Simulation summary

rhombohedral RhAl3S6 in R-3, #148 was studied in r²SCAN+SOC, where its hole mass (harmonic mean over directions) equals 2.373 m_e.

As4O2Se3S in P1 was studied in rVV10 (remark: doubtful), where its hole mass (harmonic mean over directions) equals 0.318 m_e.